DFT results

RuCu$_{2}$Al$_{6}$ (I4/mmm, no. 139) | r²SCAN (remark: doubtful: it includes the strain energy of another functional's geometry) | heat of formation: -0.2 eV atom⁻¹
ordered Cd$_{0.5}$Zn$_{0.5}$S (P3m1, no. 156) | WC | heat of formation: -0.7 eV atom⁻¹
Hg3PSb (Pmm2) | GGA-PBE | heat of formation: 0.2 eV atom⁻¹
HfWO5 (I4mm) | LAK (remark: doubtful: it includes the strain energy of another functional's geometry) | heat of formation: -2.9 eV atom⁻¹
Hg$_{4}$S$_{2}$SeTe (P1, no. 1), P1 site ordering, fraction of unlike pairs = 58% | PBE+D3 (remark: doubtful: it includes the strain energy of another functional's geometry) | heat of formation: -0.2 eV atom⁻¹
Sr$_{2}$ZrNbO$_{6}$ (P4/mmm, no. 123) | MACE-MPA-0 (machine-learned potential) | heat of formation: -3.1 eV atom⁻¹
Pb$_{3}$TeO$_{6}$ (Cmcm, no. 63) | r²SCAN (remark: doubtful: it includes the strain energy of another functional's geometry) | heat of formation: -1.2 eV atom⁻¹
Fe$_{2}$PtCo (Pmmm, no. 47) | SCAN (remark: doubtful: it includes the strain energy of another functional's geometry) | heat of formation: -0.3 eV atom⁻¹
ordered Ta$_{1.5}$Nb$_{0.5}$S$_{5}$ (P4mm, no. 99) | MACE-MPA-0 (machine-learned potential) | heat of formation: -0.5 eV atom⁻¹
S2MoO9 (Cmmm) | PW91 | heat of formation: -0.7 eV atom⁻¹
CaBaZr$_{2}$O$_{6}$ (P4/mmm, no. 123) | SevenNet-l3i5 (machine-learned potential) | heat of formation: -3.1 eV atom⁻¹
ordered Ge$_{0.5}$Si$_{0.5}$O$_{2}$ (C2, no. 5), C2 site ordering, fraction of unlike pairs = 12% | r²SCAN (remark: doubtful: it includes the strain energy of another functional's geometry) | heat of formation: -2.3 eV atom⁻¹
BaSr$_{2}$CrO$_{5}$ (I4/mcm, no. 140) | PBE+U | heat of formation: -2.8 eV atom⁻¹
Sc5Al2N7 (C2/m) | r2SCAN+rVV10 (remark: doubtful: it includes the strain energy of another functional's geometry) | heat of formation: -2.0 eV atom⁻¹
Fe6PdSn4 (R-3m) | GGA-PBEsol | heat of formation: 0.0 eV atom⁻¹
ordered Ga$_{0.25}$Sc$_{0.75}$N (I4/mmm, no. 139) | GGA-PBE | heat of formation: -1.4 eV atom⁻¹
ZrSi$_{4}$C$_{3}$Ge$_{2}$ (R3m, no. 160) | PET-OMat-S (machine-learned potential) (remark: doubtful: it includes the strain energy of another functional's geometry) | heat of formation: 0.0 eV atom⁻¹
CSi$_{5}$ (Amm2, no. 38) | GGA-PBE | heat of formation: 0.3 eV atom⁻¹
Ge4S5TeSe2 (Cm) | optB88-vdW | heat of formation: -0.2 eV atom⁻¹
CoNiGeSi (Pmn21) | revTPSS (remark: doubtful: it includes the strain energy of another functional's geometry) | heat of formation: -0.5 eV atom⁻¹
Cu5NiSn2 (Pmm2) | MACE-MPA-0 (machine-learned potential) | heat of formation: 0.0 eV atom⁻¹
Cd2TeS (P4/mmm) | PET-OMat-S (machine-learned potential) | heat of formation: -0.3 eV atom⁻¹
Ti$_{3}$InN$_{4}$ (Pm-3m, no. 221) | GGA-PBE | heat of formation: -1.0 eV atom⁻¹
ordered Mo$_{0.5}$W$_{0.5}$O$_{3}$ (P4mm, no. 99) | LDA (remark: doubtful: it includes the strain energy of another functional's geometry) | heat of formation: -2.4 eV atom⁻¹
Ga5Al3Te8 (P3m1) | PBE+D3(BJ) | heat of formation: -0.3 eV atom⁻¹
ordered Si$_{0.5}$Ge$_{0.5}$ (P6$_{3}$/mmc, no. 194) | revPBE | heat of formation: 0.4 eV atom⁻¹
TiReSe$_{4}$ (P-6m2, no. 187) | PET-OMat-S (machine-learned potential) (remark: doubtful: it includes the strain energy of another functional's geometry) | heat of formation: -0.5 eV atom⁻¹
ThGeTe (I4/mmm, no. 139) | PET-MAD-S 1.6 (machine-learned potential) | heat of formation: -1.2 eV atom⁻¹
ordered In$_{0.8}$Ga$_{0.2}$N (R-3m, no. 166) | LDA (remark: doubtful: it includes the strain energy of another functional's geometry) | heat of formation: -0.2 eV atom⁻¹
BiSbNi$_{2}$O$_{6}$ (R3, no. 146) | PBE+U | heat of formation: -1.6 eV atom⁻¹
ordered In$_{0.5}$Al$_{0.5}$N (P3m1, no. 156) | MACE-MPA-0+D3(BJ) (machine-learned potential) | heat of formation: -0.7 eV atom⁻¹
Cr$_{4}$AlGeC$_{2}$ (P-6m2, no. 187) | GGA-PBEsol | heat of formation: -0.2 eV atom⁻¹